Formula  Symmetry  System  Method  Remark  Result
hexagonal InN  -  (11$\bar{2}$0) facet, 5.3-Å-thick slab  GGA-PBEsol  -  ionization potential 5.3 eV
tetragonal ZrOS  P4/nmm  (100) surface, 3.6 Å film  PBEsol0  -  ionization potential 7.5 eV
Ni$_2$FeMn  I$\bar{4}$m2  (100) facet, 5.2-Å-thick slab  GGA-PBEsol  not the ground state  mean distance to the nearest neighbour 2.390 Å; distance between the film's outermost nuclei 3.864 Å; shortest distance between two atoms 2.361 Å
ordered NbS$_{0.5}$Se$_{1.5}$  P3m1  nitrogen atom occupying a sulfur lattice site, 1 out of 4  PBE+D2  doubtful  density of states within about 0.4 eV of the Fermi level 0.664 states/eV per atom